rhombohedral MoRh3Zr2 [R-3m] by PBE → volume per atom 17 Å^3/atom
rhombohedral GeS2Zn [R-3m] by PET-MAD-S 1.6 (machine-learned potential) → volume per atom 18 Å^3/atom